Calculated properties

scalar-relativistic r2SCAN gives the silicon–strontium neutral-atom pair in isolation (pair potential normalized to the Coulomb repulsion of the bare nuclei, lowest electronic state obtained) (remark: not checked against measurements) a screening function (0.2 Å apart) of 0.260, a screening function (0.25 Å apart) of 0.201, a screening function (0.3 Å apart) of 0.157, a screening function (0.35 Å apart) of 0.125, a screening function (0.4 Å apart) of 0.103 and a screening function (0.45 Å apart) of 0.0859. r2SCAN+rVV10 gives the (10-10)-oriented 180° domain wall in ZnS with the wurtzite structure (IDB*-type zigzag inversion domain boundary) a mean bond length of Zn (inside a domain) of 2.326 Å, a mean bond length of Zn (at the wall) of 2.323 Å and a mean bond length of Zn (at the moving wall's transition state) of 2.306 Å. a collision-limit estimate on r2SCAN-D4//PBE0-D3(BJ) gives the gas-phase reaction CuH → Cu + H (remark: not checked against measurements) a log10 of an upper bound on the high-pressure rate constant in s⁻¹ (200 °C) of -15.6, a log10 of an upper bound on the high-pressure rate constant in s⁻¹ (300 °C) of -10.3 and a log10 of an upper bound on the high-pressure rate constant in s⁻¹ (400 °C) of -6.5. binary-encounter-Bethe (BEB) theory on Hartree-Fock orbitals with an ωB97M-V threshold predicts that gaseous CH2ClCH2Cl (name: 1,2-dichloroethane) has a peak total electron-impact ionization cross section of 11.1 Å². DFT (PBEsol) predicts that epitaxial Zn strained to the in-plane lattice of Rh(100) (remark: the same calculation in r2SCAN+rVV10 missed its lab check on wetting) has an energy per atom to add monolayer 1 from the unstrained bulk metal (negative if it wets) of -1.09 eV, an energy per atom to add monolayer 2 from the unstrained bulk metal of 0.07 eV, an energy per atom to add monolayer 3 from the unstrained bulk metal of 0.04 eV, a change in surface energy from the first monolayer, against the bulk metal of -2.44 J/m², a binding energy per atom of the first monolayer against free atoms (positive if bound) of 2.67 eV and an energy per atom to bury the first monolayer under the substrate's top layer of 0.66 eV. r2SCAN+rVV10 gives monoclinic P21/c Hf0.5Zr0.5O2 with 6.25% cation-site La doping and 1.56% of O sites vacant for charge compensation (polar-phase (001) in-plane lattice, ε_∥ = +2%, this phase in its lowest-energy epitaxial orientation, single quasirandom Hf15Zr15La2O63 supercell) a mean Born effective charge of La of 4.32 e, a mean Born effective charge of Hf of 5.16 e, a mean Born effective charge of Zr of 5.23 e and a mean Born effective charge of O of -2.61 e. CCSD(T)//ωB97X-D3(BJ) predicts that the gas-phase dissociative electron attachment e⁻ + SeEtF → SeEt + F⁻ (remark: not checked against measurements) has a thermochemical threshold energy at 0 K of 0.15 eV. r2SCAN + a Boltzmann size-effect model gives half-Heusler MgPtSb (F-43m) ((110) top surface, current along [1-10], single crystal with fully diffuse surfaces) (remark: not checked against measurements; its bulk resistivity comes from a calculation that missed its lab check) a thin-film resistivity at 295 K (5 nm thick) of 20.3 μΩ cm, a thin-film resistivity at 295 K (10 nm thick) of 16.2 μΩ cm and a thin-film resistivity at 295 K (20 nm thick) of 13.9 μΩ cm. transition-state theory on PBE0-D3(BJ) gives the gas-phase reaction Se(OEt)2 + NH3 → Se(NH2)(OEt) + EtOH (remark: not checked against measurements; the barrier from the reactants' complex may be much higher) a log10 of the rate per molecule in s⁻¹ under 100 Pa of the co-reactant (200 °C) of -11.7, a log10 of the rate per molecule in s⁻¹ under 100 Pa of the co-reactant (300 °C) of -9.2 and a log10 of the rate per molecule in s⁻¹ under 100 Pa of the co-reactant (400 °C) of -7.5. RPBE-D3//r2SCAN+rVV10 gives SiCl4 on α-cristobalite SiO2(101) with 4.9 single silanols per nm² (molecular adsorbate, areal density 0.61 nm⁻²) (remark: the same calculation in r2SCAN+rVV10 missed its lab check) an adsorption energy (negative if bound) of -0.36 eV. ωB97X-D3(BJ) gives gaseous Si(vinyl)3 (name: trivinylsilicon) a Hirshfeld charge on the Si atom of 0.29 e, a Hirshfeld charge on each vinyl ligand of -0.09 e, a Hirshfeld spin population on the Si atom of 0.61 and a Hirshfeld spin population on each vinyl ligand of 0.13. rev-vdW-DF2 predicts that an ordered monolayer of the thiol C2H6S (R-SH → RS* + ½ H2, R = ethyl) on bare Au(111) (4.58 molecules per nm², 1 per cell) (remark: not checked against measurements; without the metal adatoms that real thiolates bind; without the herringbone reconstruction) has a reaction energy per molecule (from the uncoated surface and the gas, negative if favourable) of -0.68 eV and a reaction energy per area (from the uncoated surface and the gas, negative if favourable) of -3.1 eV/nm². TASK gives a substitutional nitrogen defect (N_O) near the interface of bixbyite In2O3(001) capped with amorphous Al2O3 (0.1 Å inside the bixbyite In2O3 layer, measured from interface 1) (remark: one site in one model; shallow levels aren't counted; includes a wider rearrangement of the stack) a stable charge with the Fermi level at the VBM of bixbyite In2O3 of 3 e and a stable charge with the Fermi level at the CBM of bixbyite In2O3 of -1 e. LAK on r2SCAN geometries gives an O atom (bonded to 3 Ga at 1.88 to 1.98 Å) in amorphous In-Ga-Zn oxide (In:Ga:Zn = 1:2:1) (defect-free, quenched sample 1) (remark: such values missed their lab check; a learned potential made the glass) a quadrupole coupling C_Q of ¹⁷O of 4.67 MHz. optB88-vdW//rev-vdW-DF2 gives CH2CO(a) → CH2C(a) + O(a) on the Mo(110) facet (remark: the same calculation in rev-vdW-DF2 missed its lab check) an activation barrier from the adsorbed reactant of 0.46 eV and an energy of the transition state relative to the gas-phase reactant of -2.33 eV. r2SCAN+rVV10 gives single Mg atom on freestanding 1T-HfS2 monolayer with one S vacancy in the top S layer (adatom site after deposition from below) a Bader charge of Mg of 1.68 e, a Hirshfeld moment of Mg of 0.01 μB, a net spin moment of 2 μB and a shortest Mg-S distance of 2.34 Å. hybrid DFT (HSE06) gives a vacancy of O in Si2N2O (Cmc21) (charge -1, spin 1/2, about C1 symmetry, nucleus: O with 2 Si at 1.63 Å, 3.64 Å from the atom with the most spin) a principal ¹⁷O hyperfine value (smallest in size) of -5.89 MHz, a principal ¹⁷O hyperfine value (middle in size) of -5.93 MHz, a principal ¹⁷O hyperfine value (largest in size) of -16.7 MHz and a core-polarization part of the isotropic ¹⁷O hyperfine coupling of 2.69 MHz. harmonic transition-state theory on rev-vdW-DF2 predicts that the surface step cyclo[CCHCHCHCHCH]* → cyclo[CCCHCHCHCH]* + H* on the Ru/Si-terminated CsCl-type RuSi(110) surface (remark: this method missed its lab check on barriers) has a log10 of the forward rate constant in s⁻¹ (200 °C) of 4.7, a log10 of the forward rate constant in s⁻¹ (300 °C) of 6.3, a log10 of the forward rate constant in s⁻¹ (400 °C) of 7.4 and a log10 of the backward rate constant in s⁻¹ (300 °C, per site at unit coverages) of 9.3. HSE06 on r2SCAN+rVV10 geometries predicts that polar orthorhombic (Pca21) ZrO2 with Lu on 6.25% of the cation sites and Ta on 6.25% of the cation sites (unstressed, a single quasi-random Zr28Lu2Ta2O64 supercell, uniform P reversal in which polar and spacer layers trade places) (remark: not checked against measurements; the band's highest image may be no saddle; may be too low, as this method's own top may lie elsewhere; another path to the same state is lower) has a switching barrier of 29.6 meV per formula unit. r2SCAN+rVV10 gives the band of the wag of SiH2 bonded to two Ge (2 modes per cell) at the reacting site before the step H* + H* → H2(g) (with both atoms from the first of two neighbouring top atoms that aren't dimerised (SiH-H and SiH-H); each site atom also has an outer H) on H-covered Ge(001)-2×1, with its top layer of Si (A_cell = 2.6 nm²) a harmonic wavenumber of the band's lowest mode of 648 cm-1 and a harmonic wavenumber of the band's highest mode of 660 cm-1. HSE06+rVV10 on r2SCAN+rVV10 geometries gives one lead atom on a free-standing, defect-free graphene sheet (remark: not checked against measurements) a barrier to pass through the sheet from where it lands of 13.30 eV. TASK gives Fe on Ga's site with added H near the interface of amorphous Al2O3 on amorphous InGaZnO4 (2.3 Å into the amorphous InGaZnO4 from interface 1) (remark: one site in one model; the glass itself may hold the carrier; the same calculation in HSE06 missed its lab check) a transition level above valence band of amorphous InGaZnO4 (+2/+1) of 0.14 eV. ωB97M-V without VV10//ωB97X-D3(BJ) predicts that gaseous WO2H2 (name: dihydridodioxotungsten) (remark: not checked against measurements) has a mean static electronic polarizability of 6.71 Å³. DFT (r2SCAN) predicts that an O atom (neighbours Ga at 1.89 Å (which has 4 O), Ga at 1.91 Å (3 O), Ga at 2.02 Å (5 O); 3.48 Å from the defect) at an O vacancy (charge +1; the missing O was bonded to 3 Ga; nearest metals Ga at 2.0 Å, Ga at 2.0 Å, Ga at 2.4 Å, In at 3.4 Å and Ga at 3.7 Å) in amorphous In-Ga oxide (In:Ga = 1:1) (remark: a learned potential made the glass; it may ionize in a larger cell; this form is never the stable one in HSE06) has a net s spin on the atom (in its PAW sphere) of 0.005 electrons and a net p spin on the atom (in its PAW sphere) of 0.037 electrons.